low-density amorphous InGaZnO4 (4.75 g/cm³), Zn atom (bonded to 4 O; 3.34 Å from the defect) at an O vacancy (charge +2; the missing O was bonded to 1 In, 1 Ga and 1 Zn; nearest metals Zn at 2.0 Å, In at 2.3 Å, Ga at 2.9 Å, Zn at 3.2 Å and Ga at 3.3 Å); LAK on r2SCAN geometries (remark: such values missed their lab check; a learned potential made the glass); ⁶⁷Zn quadrupolar coupling constant C_Q: 23.8 MHz
In-Zn-O in the amorphous phase (In:Zn at. ratio 1:2), Zn atom (neighbours O at 1.91, 1.92 and 1.96 Å; H at 1.78 Å; nearest metal In at 2.97 Å; 1.78 Å from the defect) at an O vacancy holding two H (charge 0; as two H on metals; the missing O was bonded to 2 In and 2 Zn; nearest metals Zn at 1.9 Å, In at 2.1 Å, In at 2.2 Å, Zn at 3.0 Å and Zn at 3.3 Å); LAK on r2SCAN geometries (remark: such values missed their lab check; a learned potential made the glass); ⁶⁷Zn quadrupolar coupling constant C_Q: 22.7 MHz; EFG asymmetry parameter η: 0.67
amorphous In-Ga-Zn oxide (In:Ga:Zn = 1:1:4), Zn atom (bonded to 4 O at 1.95 to 2.08 Å), defect-free, quenched sample 1; HSE06 on r2SCAN geometries (remark: such values missed their lab check; a learned potential made the glass); ⁶⁷Zn quadrupolar coupling constant C_Q: 20.0 MHz
amorphous In-Ga-Zn oxide (In:Ga:Zn = 1:1:2), Zn atom (bonded to 3 O; to 4 O without the defect; 2.17 Å from the defect) at an O vacancy (charge 0; the missing O was bonded to 1 In, 1 Ga and 2 Zn; nearest metals In at 1.5 Å, Zn at 2.2 Å, Zn at 2.3 Å, Ga at 2.7 Å and Zn at 3.5 Å); LAK on r2SCAN geometries (remark: such values missed their lab check; a learned potential made the glass); ⁶⁷Zn quadrupolar coupling constant C_Q: -18.2 MHz
Ga-Zn-O in the amorphous phase (Ga:Zn at. ratio 1:5), Zn atom (bonded to 4 O; 3.64 Å from the defect) at interstitial H (charge -1; as H on metal; nearest metals Zn at 1.6 Å, Zn at 1.7 Å, Zn at 2.2 Å, Zn at 2.8 Å and Zn at 3.2 Å); HSE06 on r2SCAN geometries (remark: such values missed their lab check; a learned potential made the glass; usually not the lowest form at this charge; includes a lasting rearrangement of the glass); ⁶⁷Zn quadrupolar coupling constant C_Q: -13.5 MHz
amorphous In-Zn oxide (In:Zn = 1:3), Zn atom (bonded to 4 O at 1.90 to 2.04 Å) (the higher in coupling of 2 such), defect-free, quenched sample 2; HSE06 on r2SCAN geometries (remark: such values missed their lab check; a learned potential made the glass); ⁶⁷Zn quadrupolar coupling constant C_Q: 18.8 MHz
amorphous In-Ga-Zn oxide (In:Ga:Zn = 1:3:6), Zn atom (bonded to 4 O at 1.86 to 2.28 Å), defect-free, quenched sample 1; LAK on r2SCAN geometries (remark: such values missed their lab check; a learned potential made the glass); ⁶⁷Zn quadrupolar coupling constant C_Q: 45.0 MHz